First-principles data

compound & symmetry & case & method & remark & result & observed \\
\hline
rock salt InN & - & - & r2SCAN meta-GGA & - & mass per unit volume 8.482 g/cm3; average distance from each atom to its closest neighbor 2.328 Å; cell parameter a 4.655 Å; average distance d$_{avg}$ from In to the 6 nearest atoms 2.328 Å & InN (hexagonal, P63mc): density = 6.88 g/cm³ (298 K) \\
rhombohedral Ta$_{2}$Cr$_{3}$Co & R$\bar{3}$m & - & DFT (PBEsol) & - & mass per unit volume 12.18 g/cm3; average distance from each atom to its closest neighbor 2.515 Å; cell parameter a 4.726 Å; unit-cell edge length c 12.19 Å; average distance d$_{avg}$ from Ta to the 16 nearest atoms 2.852 Å & - \\
trigonal CaZnBiH & P3m1 & - & HSE06 hybrid DFT & - & mass per unit volume 6.249 g/cm3; average distance from each atom to its closest neighbor 2.164 Å; cell parameter a 4.441 Å; unit-cell edge length c 4.909 Å; average distance d$_{avg}$ from Ca to the 3 nearest atoms 2.571 Å & - \\
tetragonal ordered Zr$_{0.5}$Ti$_{0.5}$GeO$_{4}$ & I$\bar{4}$m2 & 1 + 1 superlattice & HSE06 hybrid DFT & - & mass per unit volume 5.160 g/cm3; average distance from each atom to its closest neighbor 1.789 Å; cell parameter a 6.533 Å; unit-cell edge length c 6.219 Å; average distance d$_{avg}$ from Zr to the 8 nearest atoms 2.193 Å; average distance d$_{avg}$ from Ti to the 8 nearest atoms 2.127 Å & - \\
Sc2Ni8ZnAu & P-4m2 & 1 + 1 superlattice & r2SCAN meta-GGA & - & mass per unit volume 8.972 g/cm3; average distance from each atom to its closest neighbor 2.492 Å; cell parameter a 4.754 Å; unit-cell edge length c 6.729 Å; average distance d$_{avg}$ from Zn to the 16 nearest atoms 2.807 Å; average distance d$_{avg}$ from Au to the 16 nearest atoms 2.830 Å & - \\
LaAuCuSn2 & P4/nmm & - & DFT (PBEsol) & doubtful & mass per unit volume 9.558 g/cm3 & - \\
orthorhombic ordered TiTa$_{0.5}$Nb$_{0.5}$ & Pmm2 & 1 + 1 superlattice & r2SCAN meta-GGA & - & mass per unit volume 8.721 g/cm3; average distance from each atom to its closest neighbor 2.809 Å; cell parameter a 3.349 Å; b-axis lattice constant 4.471 Å; unit-cell edge length c 9.401 Å; average distance d$_{avg}$ from Nb to the 8 nearest atoms 2.854 Å & - \\
PdPtIn3Ga & Pma2 & 2 + 2 superlattice & r2SCAN meta-GGA & doubtful: differences from other cells or methods may come from unequal k-meshes, smearings or other settings & mass per unit volume 9.464 g/cm3; average distance from each atom to its closest neighbor 2.718 Å; cell parameter a 8.865 Å; b-axis lattice constant 6.382 Å; unit-cell edge length c 8.879 Å; average distance d$_{avg}$ from Pt to the 8 nearest atoms 2.733 Å & - \\
tetragonal TiCo$_{2}$Rh & P4/mmm & - & DFT (PBEsol) & - & mass per unit volume 9.355 g/cm3; average distance from each atom to its closest neighbor 2.562 Å; cell parameter a 3.623 Å; unit-cell edge length c 3.634 Å; average distance d$_{avg}$ from Rh to the 12 nearest atoms 2.564 Å & - \\
tetragonal SrFeCoP$_{2}$ & I$\bar{4}$m2 & - & r2SCAN meta-GGA & - & mass per unit volume 5.380 g/cm3; average distance from each atom to its closest neighbor 2.385 Å; cell parameter a 3.723 Å; unit-cell edge length c 11.77 Å; average distance d$_{avg}$ from Sr to the 20 nearest atoms 3.414 Å & - \\
hexagonal YLu & P$\bar{6}$m2 & 1 + 1 superlattice & r2SCAN meta-GGA & - & mass per unit volume 7.005 g/cm3; average distance from each atom to its closest neighbor 3.479 Å; cell parameter a 3.596 Å; unit-cell edge length c 5.584 Å; average distance d$_{avg}$ from Lu to the 12 nearest atoms 3.538 Å; average distance d$_{avg}$ from Y to the 12 nearest atoms 3.538 Å & - \\
hexagonal ordered MgAu$_{2}$Al$_{0.5}$Ga$_{0.5}$ & P$\bar{6}$m2 & 2 + 2 superlattice & r2SCAN meta-GGA & - & mass per unit volume 10.80 g/cm3; average distance from each atom to its closest neighbor 2.700 Å; cell parameter a 4.376 Å; unit-cell edge length c 17.31 Å; average distance d$_{avg}$ from Ga to the 6 nearest atoms 2.646 Å; average distance d$_{avg}$ from Al to the 6 nearest atoms 2.634 Å & - \\
monoclinic Ba$_{2}$Ca$_{4}$SeTe$_{5}$ & C2/m & - & HSE06 hybrid DFT & - & mass per unit volume 4.548 g/cm3; average distance from each atom to its closest neighbor 3.177 Å; cell parameter a 8.028 Å; b-axis lattice constant 13.89 Å; unit-cell edge length c 8.024 Å; β angle of the conventional unit cell 109.9 ° & - \\
hexagonal Sc$_{2}$GaS & P6$_{3}$/mmc & - & r2SCAN meta-GGA & - & mass per unit volume 4.092 g/cm3; average distance from each atom to its closest neighbor 2.646 Å; cell parameter a 3.562 Å; unit-cell edge length c 14.16 Å; average distance d$_{avg}$ from Ga to the 6 nearest atoms 2.863 Å & - \\
hexagonal Cr$_{3}$Sn & P6$_{3}$/mmc & - & r2SCAN meta-GGA & - & mass per unit volume 8.081 g/cm3; average distance from each atom to its closest neighbor 2.450 Å; cell parameter a 5.546 Å; unit-cell edge length c 4.238 Å; average distance d$_{avg}$ from Sn to the 12 nearest atoms 2.799 Å & - \\
orthorhombic Ti$_{3}$Sn & Pmmn & - & r2SCAN meta-GGA & - & mass per unit volume 6.092 g/cm3; average distance from each atom to its closest neighbor 2.840 Å; cell parameter a 4.758 Å; b-axis lattice constant 5.711 Å; unit-cell edge length c 5.263 Å; average distance d$_{avg}$ from Sn to the 12 nearest atoms 2.939 Å & Ti3Sn (P63/mmc): density = 6 g/cm³ \\
V2SnSb & Pmmm & 1 + 1 superlattice & r2SCAN meta-GGA & - & mass per unit volume 7.288 g/cm3; average distance from each atom to its closest neighbor 2.723 Å; cell parameter a 4.552 Å; b-axis lattice constant 5.446 Å; unit-cell edge length c 9.439 Å; average distance d$_{avg}$ from Sn to the 6 nearest atoms 2.758 Å & - \\
orthorhombic Sc$_{6}$AsPS$_{4}$ & Pmmm & 1 + 1 superlattice & r2SCAN meta-GGA & - & mass per unit volume 3.778 g/cm3; average distance from each atom to its closest neighbor 2.626 Å; cell parameter a 3.739 Å; b-axis lattice constant 5.276 Å; unit-cell edge length c 11.23 Å; average distance d$_{avg}$ from As to the 6 nearest atoms 2.652 Å & - \\
cubic TiSe$_{2}$ & Fd$\bar{3}$m & - & r2SCAN meta-GGA & - & mass per unit volume 5.046 g/cm3; average distance from each atom to its closest neighbor 2.561 Å; cell parameter a 10.27 Å; average distance d$_{avg}$ from Se to the 3 nearest atoms 2.561 Å & TiSe2 (hexagonal, P-3m1): density = 5.26 g/cm³ \\
BaSrOTe & P4/nmm & 1 + 1 superlattice & HSE06 hybrid DFT & - & mass per unit volume 5.155 g/cm3; average distance from each atom to its closest neighbor 2.746 Å; cell parameter a 4.893 Å; unit-cell edge length c 9.916 Å; mean shortest distance from Ba to any other atom 2.476 Å; mean shortest distance from Sr to any other atom 2.561 Å & - \\
BaPdAgBiSb & P4/nmm & 1 + 1 superlattice & r2SCAN meta-GGA & - & mass per unit volume 8.479 g/cm3; average distance from each atom to its closest neighbor 2.935 Å; cell parameter a 4.859 Å; unit-cell edge length c 11.32 Å; average distance d$_{avg}$ from Sb to the 4 nearest atoms 2.828 Å; average distance d$_{avg}$ from Bi to the 4 nearest atoms 2.828 Å & - \\
tetragonal MgSnSe$_{2}$ & P4/nmm & 2 + 2 superlattice & DFT (PBEsol) & - & mass per unit volume 5.248 g/cm3; average distance from each atom to its closest neighbor 2.724 Å; cell parameter a 4.089 Å; unit-cell edge length c 11.39 Å; average distance d$_{avg}$ from Sn to the 6 nearest atoms 2.934 Å; average distance d$_{avg}$ from Mg to the 6 nearest atoms 2.822 Å & - \\
Ca4LaLuGe2N2 & P4/mmm & 1 + 1 superlattice & r2SCAN meta-GGA & - & mass per unit volume 4.917 g/cm3; average distance from each atom to its closest neighbor 2.560 Å; cell parameter a 4.758 Å; unit-cell edge length c 9.661 Å; average distance d$_{avg}$ from La to the 2 nearest atoms 2.552 Å; average distance d$_{avg}$ from Lu to the 2 nearest atoms 2.278 Å & - \\
tetragonal Sc$_{3}$TiNiPt & P4/mmm & 1 + 1 superlattice & DFT (PBEsol) & doubtful & mass per unit volume 6.904 g/cm3; average distance from each atom to its closest neighbor 2.783 Å; cell parameter a 4.564 Å; unit-cell edge length c 10.08 Å; average distance d$_{avg}$ from Ni to the 13 nearest atoms 2.922 Å; average distance d$_{avg}$ from Pt to the 13 nearest atoms 2.935 Å & - \\